DFT results

Formula & Space group & Method & Formation enthalpy [eV per atom] \\
\hline
Ca$_{2}$FeN$_{2}$ & #12 & DFT (r2SCAN) & -0.90 \\
perovskite DyGaO$_{3}$ & - & DFT (r2SCAN) & -3.03 \\